We ran r2SCAN+rVV10 with HSE06 band edges on rhombohedral GeTe(11-20) with a hexagonal WSe2(0001) overlayer (remark: this method missed its lab check) and found that its barrier height for holes going from WSe2 to GeTe is -0.46 eV.

We ran r²SCAN on CaGe(SO4)3 (R3c, No. 161) (at 300 K) and found that its 4ph percentage of the scattering rate of heat-carrying modes is 15 and its Wigner coherence term as a percentage of total κL is 23.

When SiAs4Te7 (P-3m1, No. 164) is calculated with HSE06 + spin-orbit coupling, the intrinsic conductivity normalised by the relaxation time τ at 300 K is 0.13 ×10¹⁸ per Ω m s, the intrinsic conductivity normalised by the relaxation time τ at 600 K is 2.1 ×10¹⁸ per Ω m s and the intrinsic conductivity normalised by the relaxation time τ at 900 K is 6.5 ×10¹⁸ per Ω m s.

When La8Ir3Au3N (R-3m) is calculated with r²SCAN, the magnitude of e²qQ/h at the Au site is 96.2 MHz and the frequency of the uppermost Au NQR line is 54.4 MHz.

We ran r2SCAN with HSE06 band edges on Nb on Hf's site in Ca2Al2Hf2O9 (Pbcn) (in the growth that favours it most) and found that its formation energy (charge +1, Fermi level at VBM) is -3.73 eV, its formation energy (charge 0, Fermi level at VBM) is 0.70 eV, its formation energy (charge -1, Fermi level at VBM) is 6.02 eV, its formation energy (charge -2, Fermi level at VBM) is 12.11 eV and its formation energy (charge -3, Fermi level at VBM) is 18.88 eV.

When La2Ni9Sb (Cmmm, No. 65) is calculated with r2SCAN + spin-orbit coupling, the orbital moment μL of La for b-axis magnetisation is -0.004 μ_B and the La orbital magnetic moment (spin quantization axis along c) is -0.002 μ_B.

We ran r²SCAN on Hg2Os2O7 (Fd-3m) and found that its electric field gradient Vzz at Hg is -25.9 ×10²¹ V/m², its electric field gradient asymmetry η at the mercury nucleus is 0.07, its magnitude of e²qQ/h at the Hg site is 242 MHz, its frequency of the uppermost Hg NQR line is 121 MHz, its electric field gradient Vzz at Os is -5.03 ×10²¹ V/m² and its electric field gradient asymmetry η at the osmium nucleus is 0.52.

When HfPt5Zn4 (P4/mmm) is calculated with r²SCAN, the electric field gradient Vzz at Hf is -6.09 ×10²¹ V/m², the magnitude of e²qQ/h at the Hf site is 496 MHz and the frequency of the uppermost Hf NQR line is 106 MHz.

When Nb4As3 (Cmcm, No. 63) is calculated with r²SCAN, the elastic stiffness constant C13 is 101 GPa.

We ran r²SCAN on amorphous Sb24Te16Se39S21 and found that its static relative permittivity is 22.697.

We ran r²SCAN on Sr2GaNbO6 (I4/m, No. 87) (at 300 K) and found that its phonon frequency below which 50% of the heat is carried is 170 cm⁻¹ and its phonon frequency below which 90% of the heat is carried is 381 cm⁻¹.

We ran r2SCAN+rVV10 shifted to the HSE06 gap on TiGeSe3 (P-1, No. 2) and found that its index of refraction at 52° to the a-axis for a wavelength of 589 nm is 2.25, its real part of the refractive index at 589 nm with the electric field 25° off the b axis is 3.00 and its refractive index n for 589 nm light polarised almost normal to the a–b plane is 2.92.

We ran r²SCAN on chalcopyrite ZnSnN2 and found that its conduction-band polaron mass is 0.069 m₀.

We ran r2SCAN with HSE06 band edges on O(N) in SrMg3TiN4 (I4_1/a, No. 88) (site 16f at 0.08 0.08 0.94, in the growth that favours it most) (remark: further charges may be stable) and found that its formation energy (charge 0, Fermi level at VBM) is 1.30 eV.

We ran HSE on P on C's site next to P on C's site in C (Fd-3m) (remark: P_C–P_C(0) is lower with its parts further apart) and found that its association energy (P(C)⁰ + P(C)⁰ ⇌ (P(C)-P(C))⁰, positive means attraction) is -0.01 eV.

We ran r²SCAN on SrPO3F (P2_1/c, No. 14) (at 600 K) and found that its lattice thermal conductivity along the a axis within a single 100 nm grain is 1.3 W m⁻¹ K⁻¹, its single-grain lattice thermal conductivity κl (b axis, 100 nm grain) is 1.4 W m⁻¹ K⁻¹ and its c-axis lattice thermal conductivity of a single 100 nm grain is 1.3 W m⁻¹ K⁻¹.

We ran r²SCAN on FeIr2 (I4/mmm, No. 139) and found that its electric field gradient Vzz at Ir is 3.91 ×10²¹ V/m², its electric field gradient asymmetry η at the iridium nucleus is 0.30, its magnitude of e²qQ/h at the Ir site is 77.1 MHz and its frequency of the uppermost Ir NQR line is 39.1 MHz.

We ran r²SCAN on CsEu2F7 (C2/m, No. 12) and found that its net spin moment is 1.20 μ_B/atom.

We ran HSE06 + spin-orbit coupling on SnTa3S6 (P63/mcm) and found that its thermoelectric power of the undoped crystal parallel to the c axis at 300 K is 4 μV K⁻¹.

We ran r2SCAN + spin-orbit coupling on TiFePtAl (F-43m, No. 216) and found that its Fe orbital magnetic moment (spin quantization axis along c) is 0.015 μ_B and its orbital moment per Fe atom (M ∥ a) is 0.021 μ_B.

When ZrV4Mn5 (P4/mmm, No. 123) is calculated with r²SCAN (remark: may be wrong, to judge by measurements), the spin wave stiffness D is 5590 meV Å² and the Aex is 58 pJ/m.

We ran r²SCAN on RbBaFeH6 (F-43m, No. 216) and found that its cell volume per atom is 14.4 A^3/atom.

We ran r2SCAN+rVV10 on La6BiAs4 (Cmcm) and found that its calculated Eg is 0.00 eV.

We ran r²SCAN on Ba6Sn2N (P21/c) and found that its net spin moment is 0.00 μ_B/atom.